Calculated properties

At the r2SCAN ΔSCF on r2SCAN+rVV10 geometries level, a surface Al atom (bonded to 9 Al, and to Mo of the adsorbate; 0.1 Å above the adsorbate-free surface's top heavy atom; one of 3 alike) beside the adsorbed product of the step Mo(CO)6 → Mo(CO)5* + CO* on bare (111)-oriented aluminum surface (surface coverage 0.91 nm⁻²) (remark: its lab check passed, but had no case like this; the product may have lower forms) shows a binding energy of the Al 2p3/2 photoemission line (zero at the Fermi level, calibrated using one measured line) of 72.75 eV, a XPS chemical shift of Al 2p3/2 from the substrate component of 0.10 eV, an Al 2p3/2 core-level shift excluding final-state screening, relative to the same line of the substrate of 0.18 eV and a final-state component of the Al 2p3/2 CLS (referenced to the substrate line) of -0.08 eV.
At the DFT-PBEsol level, Pca2_1 Hf₀.₅Zr₀.₅O₂:(Y,Ti) with 12.5% Y and 6.25% Ti on the cation sublattice and 3.12% charge-compensating V_O on the O sublattice (stress-free, Hf₁₃Zr₁₃Y₄Ti₂O₆₂ SQS supercell, one configuration) (remark: not checked against measurements; the polar phase is strongly distorted) shows a mean high-frequency relative permittivity of 5.26.
At the r2SCAN+rVV10 level, a 3-atom Sb cluster on graphene (lowest form found, unreacted with the surface) (remark: this method missed its lab check) shows a per-atom dissociation energy of the supported cluster into isolated adatoms of 1.72 eV, an adatom detachment energy (one atom, final state an isolated adatom) of 2.35 eV and a binding energy per atom relative to free atoms (positive = bound) of 1.89 eV.
At the DFT-HSE06 level, the (Oᵢ–Ge_Si) defect complex in alpha-quartz SiO₂ (No. 154) (charge +1, spin 1/2, about C1 symmetry, nucleus: Ge with 4 O at 1.69 to 1.93 Å, part of the defect, 1.93 Å from the atom with the most spin) (remark: the isotropic part lacks core polarization) shows a ⁷³Ge hyperfine principal value A1 (ordered by increasing magnitude) of 2.81 MHz, a principal HFCC A(⁷³Ge), intermediate in magnitude of 3.08 MHz and a largest-magnitude principal value of the ⁷³Ge hyperfine tensor of 3.14 MHz.
At the ωB97M-V//r2SCAN+rVV10 level, EtNH2 adsorbed on fluorinated monoclinic HfO2(-111), with 18.3 F per nm² (molecular adsorption, coverage 0.76 nm⁻²) (remark: not checked against measurements; the surface is metastable, as it has a lower form; a bond of the surface opens) shows a ΔE_ads (negative means binding) of -1.73 eV.
At the HSE06 on r2SCAN geometries level, a Ga atom (bonded to 5 O at 1.89 to 2.12 Å) in a-InGaO (In:Ga = 1:1) (no defects, quench #2) (remark: such values missed their lab check; a learned potential made the glass) shows a ⁷¹Ga C_Q of -15.2 MHz.
At the transition-state theory on r2SCAN+rVV10 level, the reaction Mo(MeCp)(CO)2(NO) → O* + C8H7MoNO2* (Mo(MeCp)(CO)2(NO) = dicarbonyl(methylcyclopentadienyl)(nitrosyl)molybdenum) at a full inhibitor layer of (dimethylamino)trimethylsilane (bound by SiMe3(NMe2) → SiC5H14N* + ½ H2; 2.0 per nm²) on Mo (110), bare (10 Pa gas pressure, 1.54 nm² cell) (remark: not checked against measurements; from a constrained structure, not a true saddle; the inhibitors move aside, over an unknown barrier; the rate leaves out the wait in a deeper state, so may be far too fast; the top may be a constrained point on the way into the layer; with estimated vibrations) shows a log10 of net reaction events per site per second at 150 °C, disregarding competing reactions of -0.4, a log10 of net reaction events per site per second at 250 °C, disregarding competing reactions of -0.7 and a log10 of net reaction events per site per second at 350 °C, disregarding competing reactions of -0.9.
According to r2SCAN on r2SCAN+rVV10 geometries, a C atom (bonded to 2 H and 2 C; C-C 1.49 to 1.52 Å) of gaseous 1-ethylcyclopentadiene (EtCpH) (molecule in isolation) has a ground-state partial charge on C from Bader analysis of 0.06 e and a Bader charge on C in the core-hole state, including the charge of the hole of -1.10 e.
At the rev-vdW-DF2 level, AlHI₂_ads → AlHI_ads + I_ads on aluminum-terminated Al₃Ti(110) (remark: this method missed its lab check; the top lies below the separated reactants or products) shows a barrier height from the adsorbed reactant to the transition state of 0.25 eV and a transition-state energy referenced to the vapour-phase reactant of -2.08 eV.
At the r2SCAN-D4//ωB97X-D3(BJ) level, the gas-phase dissociative ionization e⁻ + SiMe3(SMe) → SiMe2(SMe) + CH3⁺ + 2 e⁻ (remark: not checked against measurements) shows a 0 K thermochemical threshold energy of 13.67 eV.
According to DFT-HSE06, Auᵢ in beta-Si₃N₄ (No. 176) (charge 0, spin 1/2, about C3h symmetry, nucleus: Si with 4 N at 1.73 to 1.74 Å, 3.96 Å from the atom with the most spin, mean of 6 alike) (remark: the isotropic part lacks core polarization) has a Fermi-contact hyperfine coupling a for silicon-29 of 0.49 MHz and an A_dip(²⁹Si) (A∥ = A_iso + 2A_dip) of -0.25 MHz.
According to LAK on r2SCAN geometries, an O atom (bonded to 3 Zn; 3.62 Å from the defect) at interstitial H (charge -1; as a hydroxyl; nearest metals Ga at 2.3 Å, Zn at 2.4 Å, Zn at 2.7 Å, Zn at 2.8 Å and In at 3.0 Å) in a-InGaZnO (In:Ga:Zn = 1:3:6) (remark: such values missed their lab check; a learned potential made the glass; metals trap two of the electrons, and in HSE06 such forms are almost never as stable as charge +1) has a ¹⁷O QCC (C_Q) of 3.84 MHz.
According to ωB97M-V//ωB97X-D3(BJ), the WF₃Cl₂ + F⁺ + 2e⁻ channel in the electron ionization of gas-phase WF₄Cl₂ (remark: not checked against measurements) has a 0 K thermochemical threshold energy of 21.66 eV.
At the DFT-r2SCAN level, interstitial H in amorphous In-Zn oxide (In:Zn = 1:3) (charge -1, as a hydroxyl whose O is bonded to Zn at 1.93 Å, Zn at 2.06 Å, In at 2.34 Å, with the next O 1.85 Å from H) (remark: a learned potential made the glass; this method's wavenumbers just missed their lab check) shows a harmonic O–H stretch wavenumber of 3333 cm⁻¹, a r(O–H) of 0.983 Å and a Bader net charge on hydrogen of 0.58 e.
According to DFT-r2SCAN, a Ga atom (bonded to 4 O; 3.57 Å from the defect) at an O vacancy holding one H (charge -1; as H on metal; the missing O was bonded to 1 Ga and 2 Zn; nearest metals Zn at 1.8 Å, Zn at 2.1 Å, Zn at 2.7 Å, Zn at 2.7 Å and Ga at 2.9 Å) in a-GaZnO (Ga:Zn = 1:5) (remark: such values missed their lab check; a learned potential made the glass; metals trap two of the electrons, and in HSE06 such forms are almost never as stable as charge +1) has a ⁷¹Ga C_Q of 10.7 MHz and an asymmetry parameter of the nuclear quadrupole interaction of 0.80.
At the DFT-PBEsol level, Ir replacing Al at the coincidence heterointerface of IrAl(110) and the Ta-terminated (0001) face of WC-prototype TaN (single antisite per 1.14 nm², domain-matched 9:16 in surface cells, rotated 5.9°, residual strain of -0.4% and -4.2% in the TaN) (remark: not checked against measurements; an idealized interface, with no sites tried inside the TaN) shows an energy of the solute at its most stable segregation site minus that on a substitutional site in bulk IrAl of -2.38 eV.